Computed values

Q: What does DFT-r2SCAN give for monoclinic Y2GaAl2 [C2/m]?
A: The elastic constant C11 is 153 GPa, the elastic constant C12 is 45.3 GPa, the elastic constant C13 is 27.0 GPa, the elastic constant C22 is 125 GPa, the elastic constant C23 is 61.0 GPa and the elastic constant C33 is 130 GPa.

Q: What does r2SCAN+U give for triclinic K2Fe(SO4)2·2H2O [P-1]?
A: The elastic constant C44 is 14.3 GPa, the elastic constant C55 is 15.7 GPa, the elastic constant C66 is 22.0 GPa, the elastic constant C14 is 6.6 GPa, the elastic constant C15 is -1.1 GPa and the elastic constant C16 is -9.1 GPa.

Q: What does DFT-r2SCAN give for orthorhombic TiVCr [Imma]?
A: The elastic constant C44 is 56.9 GPa, the elastic constant C55 is 24.0 GPa and the elastic constant C66 is 45.2 GPa.

Q: What does r2SCAN+rVV10 give for La6Ge2TeSe3 [C2/m]?
A: The elastic constant C44 is 66.8 GPa, the elastic constant C55 is 29.9 GPa, the elastic constant C66 is 26.9 GPa, the elastic constant C15 is 19.1 GPa, the elastic constant C25 is -9.3 GPa and the elastic constant C35 is -6.6 GPa.

Task: estimate the r2SCAN+rVV10 result for C8H4MnO4 [P2/c].
Answer: elastic constant C46 11.4 GPa

Task: estimate the DFT-r2SCAN result for rhombohedral Sc2RuZn3 [R-3m].
Answer: elastic constant C11 177 GPa, elastic constant C12 93.5 GPa, elastic constant C13 78.0 GPa, elastic constant C33 232 GPa, elastic constant C44 76.2 GPa and elastic constant C14 17.6 GPa

Task: estimate the DFT-r2SCAN result for trigonal Ba2Pd4InGe [P-3m1].
Answer: elastic constant C11 113 GPa, elastic constant C12 55.1 GPa, elastic constant C13 32.2 GPa, elastic constant C33 79.8 GPa, elastic constant C44 12.2 GPa and elastic constant C14 1.4 GPa

Q: What does r2SCAN+U give for monoclinic Sr2CoRuO6 [C2/m]?
A: The elastic constant C44 is 62.8 GPa, the elastic constant C55 is 89.9 GPa, the elastic constant C66 is 65.6 GPa, the elastic constant C15 is 2.6 GPa, the elastic constant C25 is -5.3 GPa and the elastic constant C35 is -1.9 GPa.

Q: What does r2SCAN+rVV10 give for rhombohedral Bi3In3S8 [R-3m]?
A: The elastic constant C11 is 78.2 GPa, the elastic constant C12 is 60.7 GPa, the elastic constant C13 is 52.6 GPa, the elastic constant C33 is 65.3 GPa, the elastic constant C44 is 12.0 GPa and the elastic constant C14 is 0.9 GPa.

Q: What does r2SCAN+U give for monoclinic Ag2MgCoF6 [P21/c]?
A: The elastic constant C46 is 0.3 GPa.

Q: What does r2SCAN+rVV10 give for orthorhombic Sr3Pd2Bi3 [Cmcm]?
A: The elastic constant C11 is 95.7 GPa, the elastic constant C12 is 33.3 GPa, the elastic constant C13 is 41.7 GPa, the elastic constant C22 is 83.9 GPa, the elastic constant C23 is 29.2 GPa and the elastic constant C33 is 87.9 GPa.

Q: What does DFT-r2SCAN give for tetragonal LaTaO4 [I41/a] (remark: elastically unstable)?
A: The elastic constant C16 is -47.3 GPa.

Q: What does DFT-r2SCAN give for monoclinic Zr2CuGa3 [Cm]?
A: The elastic constant C46 is -3.0 GPa.

Q: What does DFT-r2SCAN give for orthorhombic Ba3SrCa [Cmcm]?
A: The elastic constant C11 is 20.1 GPa, the elastic constant C12 is 8.8 GPa, the elastic constant C13 is 0.2 GPa, the elastic constant C22 is 11.9 GPa, the elastic constant C23 is 7.9 GPa and the elastic constant C33 is 21.3 GPa.

Task: estimate the DFT-r2SCAN result for Pt5B2 [C2/c].
Answer: elastic constant C11 286 GPa, elastic constant C12 241 GPa, elastic constant C13 203 GPa, elastic constant C22 285 GPa, elastic constant C23 241 GPa and elastic constant C33 264 GPa

Task: estimate the DFT-r2SCAN result for cubic MgTiRhPd [F-43m] (remark: elastically unstable).
Answer: elastic constant C11 139 GPa, elastic constant C12 166 GPa and elastic constant C44 64.9 GPa

Task: estimate the r2SCAN+rVV10 result for Ba3Ta2O7 [Cmmm] (remark: elastically unstable).
Answer: elastic constant C11 237 GPa, elastic constant C12 11.7 GPa, elastic constant C13 43.0 GPa, elastic constant C22 39.2 GPa, elastic constant C23 11.3 GPa and elastic constant C33 235 GPa

Q: What does DFT-r2SCAN give for monoclinic Na4SnO3 [Cc]?
A: The elastic constant C46 is -0.3 GPa.

Q: What does DFT-r2SCAN give for monoclinic WMo3 [C2/m]?
A: The elastic constant C11 is 470 GPa, the elastic constant C12 is 171 GPa, the elastic constant C13 is 211 GPa, the elastic constant C22 is 510 GPa, the elastic constant C23 is 173 GPa and the elastic constant C33 is 470 GPa.

Task: estimate the DFT-r2SCAN result for y-Y2Si2O7.
Answer: elastic constant C46 -16.4 GPa

Task: estimate the DFT-r2SCAN result for Zr3O3N2 [Cmcm].
Answer: elastic constant C11 303 GPa, elastic constant C12 144 GPa, elastic constant C13 126 GPa, elastic constant C22 317 GPa, elastic constant C23 90.6 GPa and elastic constant C33 314 GPa

Task: estimate the DFT-r2SCAN result for fergusonite-type SmTaO4.
Answer: elastic constant C11 273 GPa, elastic constant C12 77.5 GPa, elastic constant C13 137 GPa, elastic constant C22 229 GPa, elastic constant C23 107 GPa and elastic constant C33 291 GPa

Q: What does DFT-r2SCAN give for orthorhombic Ag4AuAl [Cmmm]?
A: The elastic constant C11 is 137 GPa, the elastic constant C12 is 95.4 GPa, the elastic constant C13 is 118 GPa, the elastic constant C22 is 141 GPa, the elastic constant C23 is 99.4 GPa and the elastic constant C33 is 139 GPa.

Task: estimate the DFT-r2SCAN result for Y3Rh4Ga2 [C2/m].
Answer: elastic constant C44 42.7 GPa, elastic constant C55 32.8 GPa, elastic constant C66 33.0 GPa, elastic constant C15 -0.8 GPa, elastic constant C25 4.9 GPa and elastic constant C35 11.6 GPa